Calculated properties

amorphous InGaZnO4, Zn atom (neighbours O at 1.91, 2.03, 2.03 and 2.10 Å; H at 1.78 Å; nearest metal Zn at 2.93 Å; 1.78 Å from the defect) at interstitial H (charge 0; as H on metal; nearest metals Zn at 1.8 Å, Zn at 2.7 Å, Ga at 3.0 Å, Ga at 3.3 Å and Ga at 3.3 Å) by LAK on r²SCAN geometries (remark: a learned potential made the glass; the isotropic part lacks core polarization; this form is never the stable one in HSE06) → isotropic ⁶⁷Zn hyperfine coupling -40.0 MHz, principal ⁶⁷Zn hyperfine value (smallest in size) -18.6 MHz, principal ⁶⁷Zn hyperfine value (middle in size) -46.5 MHz, principal ⁶⁷Zn hyperfine value (largest in size) -54.9 MHz